formula	symmetry	method	remark	result	lab value
CsCl-type LiPb	-	r²SCAN	-	unit-cell parameter a 3.541 Å	a = 3.52 Å (CsCl type)
W<sub>3</sub>GeSi<sub>5</sub>	I4mm, No. 107	GGA-PBEsol	without LO-TO splitting	highest Γ-point phonon frequency 446 cm^-1	-